Formula	System	Functional	Remark	Result
amorphous In-Ga oxide (In:Ga = 1:2)	O atom (bonded to 1 In and 2 Ga; 3.61 Å from the defect) (the lower in coupling of 2 such) at an O vacancy with one H 2.7 Å away (charge -1; as H on metal; the missing O was bonded to 1 In and 2 Ga; the metals nearest to the vacant site are Ga at 0.8 Å, In at 2.3 Å, Ga at 2.8 Å, Ga at 3.2 Å and Ga at 3.5 Å)	LAK on r2SCAN geometries	such values missed their lab check; a learned potential made the glass; metals trap two of the electrons, and in HSE06 such forms are almost never as stable as charge +1	¹⁷O quadrupole coupling constant (C_Q) -2.09 MHz
amorphous ternary oxide containing indium and gallium in a mole ratio of 1 to 5	O atom (bonded to 1 In and 2 Ga; 2.70 Å from the defect) at interstitial H (charge -1; as a hydroxyl; nearest metals Ga at 2.6 Å, In at 2.7 Å, Ga at 2.8 Å, Ga at 3.1 Å and Ga at 3.2 Å)	HSE06 on r2SCAN geometries	such values missed their lab check; a learned potential made the glass; metals trap two of the electrons, and in HSE06 such forms are almost never as stable as charge +1; includes a lasting rearrangement of the glass	¹⁷O quadrupole coupling constant (C_Q) 5.79 MHz
amorphous 1:2:1 indium-gallium-zinc oxide	O atom (bonded to 2 Ga and 1 Zn at 1.83 to 1.90 Å), sample 7, generated by quenching, no defect introduced	r²SCAN	such values missed their lab check; a learned potential made the glass	¹⁷O quadrupole coupling constant (C_Q) 5.83 MHz; electric-field-gradient (EFG) asymmetry η 0.45
amorphous ternary oxide containing indium and zinc in a mole ratio of 5 to 1	O atom (bonded to 3 In and 1 Zn; 3.11 Å from the defect) at an O vacancy with one H 2.8 Å away (charge -1; as H on metal; the missing O was bonded to 3 In; the metals nearest to the vacant site are In at 1.5 Å, In at 1.9 Å, In at 2.3 Å, In at 2.8 Å and In at 3.4 Å)	r²SCAN	such values missed their lab check; a learned potential made the glass; metals trap two of the electrons, and in HSE06 such forms are almost never as stable as charge +1	¹⁷O quadrupole coupling constant (C_Q) 5.12 MHz; electric-field-gradient (EFG) asymmetry η 0.25
amorphous In-Ga-Zn oxide (In:Ga:Zn = 1:1:2)	O atom (bonded to 2 In and 2 Zn at 2.01 to 2.21 Å), defect-free, quenched sample 8	r²SCAN	such values missed their lab check; a learned potential made the glass	¹⁷O quadrupole coupling constant (C_Q) 3.43 MHz; electric-field-gradient (EFG) asymmetry η 0.60
amorphous ternary oxide containing gallium and zinc in a mole ratio of 2 to 1	O atom (bonded to 2 Ga and 1 Zn; 3.86 Å from the defect) at an O vacancy holding two H (charge +2; as one H on metal and a hydroxyl; the missing O was bonded to 2 Ga and 1 Zn; nearest metals Ga at 1.7 Å, Zn at 2.0 Å, Ga at 2.5 Å, Zn at 2.9 Å and Ga at 3.1 Å)	r²SCAN	such values missed their lab check; a learned potential made the glass; includes a lasting rearrangement of the glass	¹⁷O quadrupole coupling constant (C_Q) 5.31 MHz; electric-field-gradient (EFG) asymmetry η 0.78
amorphous In-Ga-Zn oxide (In:Ga:Zn = 3:2:1)	O atom (bonded to 2 In and 1 Ga; 2.93 Å from the defect) at interstitial H (charge -1; as a hydroxyl; nearest metals In at 2.4 Å, Zn at 2.4 Å, In at 2.5 Å, Ga at 2.6 Å and In at 3.1 Å)	r²SCAN	such values missed their lab check; a learned potential made the glass; metals trap two of the electrons, and in HSE06 such forms are almost never as stable as charge +1	¹⁷O quadrupole coupling constant (C_Q) 4.91 MHz; electric-field-gradient (EFG) asymmetry η 0.54
amorphous In-Ga oxide (In:Ga = 2:1)	O atom (bonded to 2 In and 2 Ga at 2.11 to 2.21 Å), defect-free, quenched sample 6	r²SCAN	such values missed their lab check; a learned potential made the glass	¹⁷O quadrupole coupling constant (C_Q) -2.77 MHz; electric-field-gradient (EFG) asymmetry η 0.83
amorphous In-Ga-Zn oxide (In:Ga:Zn = 2:3:1)	O atom (bonded to 4 In; to 3 In without the defect; 3.58 Å from the defect) at interstitial H (charge +1; as a hydroxyl; nearest metals Zn at 2.5 Å, In at 2.7 Å, Zn at 2.7 Å, In at 2.8 Å and Ga at 3.1 Å)	LAK on r2SCAN geometries	such values missed their lab check; a learned potential made the glass; includes a lasting rearrangement of the glass	¹⁷O quadrupole coupling constant (C_Q) 3.20 MHz
amorphous 1:4:1 indium-gallium-zinc oxide	O atom (bonded to 3 Ga and 1 Zn; to 1 In and 2 Ga without the defect; 2.60 Å from the defect) at interstitial H (charge -1; as H on metal; nearest metals In at 1.8 Å, Ga at 2.2 Å, Ga at 2.5 Å, Ga at 2.7 Å and In at 2.8 Å)	r²SCAN	such values missed their lab check; a learned potential made the glass; usually not the lowest form at this charge; includes a lasting rearrangement of the glass	¹⁷O quadrupole coupling constant (C_Q) -3.21 MHz; electric-field-gradient (EFG) asymmetry η 0.08
InGaZnO4 quenched into the amorphous state at 3 K ps⁻¹	O atom (bonded to 2 In and 2 Ga; 2.84 Å from the defect) at an O vacancy with one H 2.9 Å away (charge -1; as H on metal; the missing O was bonded to 3 In; the metals nearest to the vacant site are In at 1.9 Å, In at 1.9 Å, In at 2.0 Å, Zn at 2.9 Å and Ga at 3.5 Å)	HSE06 on r2SCAN geometries	such values missed their lab check; a learned potential made the glass; metals trap two of the electrons, and in HSE06 such forms are almost never as stable as charge +1; includes a lasting rearrangement of the glass	¹⁷O quadrupole coupling constant (C_Q) -3.91 MHz
amorphous 3:1:1 indium-gallium-zinc oxide	O atom (bonded to 2 In and 1 Ga; to 3 In and 1 Ga without the defect; 3.16 Å from the defect) at an O vacancy (charge +2; the missing O was bonded to 4 In; nearest metals In at 2.2 Å, In at 2.5 Å, In at 2.6 Å, In at 2.7 Å and In at 3.1 Å)	HSE06 on r2SCAN geometries	such values missed their lab check; a learned potential made the glass	¹⁷O quadrupole coupling constant (C_Q) 5.11 MHz